First-principles data

Na4Hf3Ti9N16 (P1) / r2SCAN / magnetic moment 0.00 μB per atom
(001)-oriented NaBaHfSbO6 surface (P2_1/m, No. 11) / r2SCAN (remark: perhaps lowered by a distortion) / surface energy 1.30 J/m²
Be2GeTe4 (I-42m, No. 121) / r²SCAN+rVV10 / volume 26.5 Å³ per atom
Ba12Br5F19 (P-62m), (11-20) surface / r2SCAN / surface energy 0.39 J/m²
InGaSe3 (P31c) / HSE06 / calculated band gap 1.21 eV
GdTaO4 (P2_1/c, No. 14) / HSE06, on the structure from r²SCAN / electronic permittivity 4.39
TlGa2AlAs4 (I-4, No. 82) / QSGW with the vertex / band gap by QSGW with the vertex 1.05 eV / least direct gap by QSGW with the vertex 1.05 eV
chalcopyrite CuInS2 (I-42d), interstitial H / r²SCAN, against HSE06's band edges / defect's donor level, below the conduction-band bottom 0.06 eV / defect's acceptor level, above the valence-band top 1.13 eV / defect's deepest level, from the nearer band edge 0.06 eV / formation energy of interstitial H⁺ at the valence-band top 0.84 eV